Calculated properties

## ordered In0.5Al0.5P0.25As0.75 [Pm, no. 6], In-site Pb (Pb_In) (next to 3 As and 1 P), with 12.5% lead
LDA results
lattice constant a: 5.791 Å
lattice parameter b: 4.080 Å
c: 8.238 Å
mean dopant–neighbour distance over the 4 closest atoms: 2.725 Å
volume change per atom: 1.339 %

## ThAu2Al2 [Cmme], Ag substituting for Au (5-fold site), 1 in 12
r²SCAN results
lattice constant a: 6.213 Å
lattice parameter b: 6.228 Å
c: 10.42 Å
mean dopant–neighbour distance over the 5 closest atoms: 2.581 Å
volume change per atom: 0.190 %

## LaFe2Ge2 [I4/mmm, no. 139]
GGA-PBEsol results
lattice constant a: 4.090 Å
c: 10.03 Å
crystal density: 7.838 g/cc
average distance from each atom to its closest neighbor: 2.505 Å
min. internuclear distance: 2.328 Å
expt.: a = 4.11, c = 10.581 Å (CeAl2Ga2 type)

## In2Ga3Al2As7 [P1, no. 1], Ga-site Zn (Zn_Ga) (site 3 of 3), site fraction 1/6
GGA-PBEsol results
lattice constant a: 4.059 Å
lattice parameter b: 7.088 Å
c: 12.37 Å
mean dopant–neighbour distance over the 4 closest atoms: 2.438 Å
volume change per atom: -0.468 %

## TaAl5 [P6322], Hg substituting for Al (site 2 of 3), 3.33% Hg
GGA-PBE results
lattice constant a: 5.057 Å
c: 8.979 Å
mean dopant–neighbour distance over the 12 closest atoms: 2.929 Å
volume change per atom: 1.489 %

## ordered ZnS0.5Se0.5 [P-4m2, no. 115]
GGA-PBEsol results
lattice constant a: 3.884 Å
c: 5.491 Å

## W4SSe7 [P3m1], In substituting for W (site 1 of 4), 1 in 12
PBE+D3(BJ) results
lattice constant a: 3.301 Å
c: 25.40 Å
mean dopant–neighbour distance over the 6 closest atoms: 2.722 Å
volume change per atom: 2.202 %

## ordered MoS1.5Se0.5 [Pmn2_1, no. 31], Mo-site Sb (Sb_Mo) (next to 3 S and 3 Se), with 12.5% antimony
PBE+D3(BJ) results
lattice constant a: 3.247 Å
lattice parameter b: 12.18 Å
c: 5.626 Å
mean dopant–neighbour distance over the 6 closest atoms: 2.600 Å
volume change per atom: 3.548 %

## ScGaAl2Se6 [R3]
r²SCAN results
lattice constant a: 6.535 Å
c: 17.64 Å

## ordered Si0.5Ge0.25Sn0.25 [P3m1, no. 156]
GGA-PBE results
lattice constant a: 4.093 Å
c: 6.821 Å

## rock-salt SnP [Fm-3m, no. 225]
GGA-PBEsol results
lattice constant a: 5.513 Å
crystal density: 5.933 g/cc
average distance from each atom to its closest neighbor: 2.757 Å
mean bond length at the P site for 6-fold coordination: 2.757 Å
expt.: a = 5.536 Å (NaCl type, high-pressure phase quenched to ambient, powder X-ray diffraction), density = 5.86 g/cm³ (NaCl type, high-pressure phase quenched to ambient, powder X-ray diffraction)

## GaAl5N6 [P3m1], Mg substituting for Al (site 3 of 5), 1 in 20
GGA-PBEsol results
lattice constant a: 3.131 Å
c: 15.14 Å
mean dopant–neighbour distance over the 4 closest atoms: 2.031 Å
volume change per atom: 0.940 %